Computed values

Q: What does PET-OMat-S (machine-learned potential) give for KRbH2O2 (Amm2) (at 6 GPa)?
A: The volume is 13.7 Å³ per atom.

Q: What does DFT (PBE) give for SrSc$_{2}$TiO$_{6}$ (R3) (remark: doubtful: it includes the strain energy of another functional's geometry)?
A: The formation energy is -3.21 eV per atom.

Q: What does PET-OMat-S+D3(BJ) (machine-learned potential) give for AlB3N2P2 (Imm2)?
A: The shear modulus (Hill average) is 31.07 GPa, the Young's modulus (Hill average) is 78.78 GPa and the Poisson's ratio (Hill average) is 0.268.

Task: estimate the DFT (PBE) result for AuAlTi$_{2}$O$_{6}$ (Pmm2) (remark: doubtful).
Answer: hole mass (harmonic mean over directions) 6.776 m_e

Q: What does MACE-MPA-0 (machine-learned potential) give for InScSe3 (P63/mmc)?
A: The bulk modulus is 53 GPa.

Q: What does DFT (PBEsol) give for Sc$_{6}$InN$_{7}$ (R$\bar{3}$m) (6 GPa)?
A: The volume is 11.1 Å³ per atom.

Task: estimate the DFT (PBEsol) result for ordered Ge$_{0.5}$SiSn$_{0.5}$C (Imm2) (6 GPa).
Answer: volume 14.3 Å³ per atom

Q: What does rev-vdW-DF2 give for Ge$_{2}$BiInS$_{5}$ (P3m1)?
A: The calculated band gap is 0.74 eV.

Task: estimate the DFT (PBEsol) result for AuGa3 (I4/mmm).
Answer: volume 17.2 Å³ per atom

Q: What does rev-vdW-DF2 give for SnHfO$_{3}$ (R$\bar{3}$) (-1.5% (0001) biaxial strain)?
A: The hole mass (harmonic mean over directions) is 0.549 m_e, the energy relative to the unstrained cell is 5.130 meV/atom and the mean in-plane stress, positive in tension is -3.082 GPa.

Task: estimate the DFT (PBE) result for Na$_{4}$CoPd (Fmmm).
Answer: magnetic moment 0.27 μB per atom

Task: estimate the r2SCAN meta-GGA result for ordered Ba$_{0.75}$Sr$_{0.25}$O (Pm$\bar{3}$m) (shear strain of +1.5% between the [110] and [001] directions).
Answer: calculated band gap 2.50 eV